According to DFT-HSE06, indium at the hafnium position neighboring hydrogen at an interstitial site in monoclinic hafnium dioxide (ground-state structure at each charge state q) (remark: not checked against measurements) has a formation energy change ΔE_form of the defect in charge state 0 for a -1.5% hydrostatic change in cell volume of 74 meV, a formation energy change ΔE_form of the defect in charge state 0 for a +1.5% hydrostatic change in cell volume of -83 meV, an E_form(ε_biax = -2%) − E_form(ε_biax = 0), (001) plane, q = 0 of 169 meV, an E_form(ε_biax = +2%) − E_form(ε_biax = 0), (001) plane, q = 0 of -166 meV, a ΔEf (q = 0) at -1% strain under uniaxial stress along [100] of 32 meV and a ΔEf (q = 0) at +1% strain under uniaxial stress along [100] of -37 meV.
At the DFT-HSE06 level, nitrogen at the carbon position neighboring nitrogen at an interstitial site in 4H-carborundum (ground-state structure at each charge state q) (remark: not checked against measurements) shows a formation energy change ΔE_form at the VBM for defect charge +1 and a -1.5% hydrostatic change in cell volume of 180 meV, a formation energy change ΔE_form at the VBM for defect charge +1 and a +1.5% hydrostatic change in cell volume of -172 meV, a ΔE_form (-2% biaxial strain, (001) plane, q = +1, EF at VBM) of 558 meV, a ΔE_form (+2% biaxial strain, (001) plane, q = +1, EF at VBM) of -417 meV, a formation energy at -1% strain under [100] uniaxial stress relative to the unstrained crystal, charge state +1, energetically most favourable orientation, Fermi level at the valence band maximum of 55 meV and a formation energy at +1% strain under [100] uniaxial stress relative to the unstrained crystal, charge state +1, energetically most favourable orientation, Fermi level at the valence band maximum of -122 meV.
At the DFT-HSE06 level, C on B's site next to Mg on B's site in BN (space group F-43m) (in its lowest form at each charge) (remark: not checked against measurements) shows a formation energy change ΔE_form at the VBM for defect charge +1 and a -1.5% hydrostatic change in cell volume of 323 meV, a formation energy change ΔE_form at the VBM for defect charge +1 and a +1.5% hydrostatic change in cell volume of -316 meV, a strain-induced change in formation energy of the defect in charge state +1 with the Fermi level at the valence band maximum, most favourable orientation, (001) biaxial strain of -2% of 695 meV, a formation energy at -1% strain under [110] uniaxial stress relative to the unstrained crystal, charge state +1, energetically most favourable orientation, Fermi level at the valence band maximum of 189 meV and a formation energy at +1% strain under [110] uniaxial stress relative to the unstrained crystal, charge state +1, energetically most favourable orientation, Fermi level at the valence band maximum of -155 meV.
At the DFT-HSE06 level, P on Si's site next to P on Si's site in Si2N2O (space group Cmc21) (in its lowest form at each charge) (remark: not checked against measurements) shows a formation energy change ΔE_form of the defect in charge state 0 for a -1.5% hydrostatic change in cell volume of -18 meV, a formation energy change ΔE_form of the defect in charge state 0 for a +1.5% hydrostatic change in cell volume of 24 meV, an E_form(ε_biax = -2%) − E_form(ε_biax = 0), (001) plane, q = 0 of 77 meV, an E_form(ε_biax = +2%) − E_form(ε_biax = 0), (001) plane, q = 0 of -59 meV, a ΔEf (q = 0) at -1% strain under uniaxial stress along [100] of -52 meV and a ΔEf (q = 0) at +1% strain under uniaxial stress along [100] of 49 meV.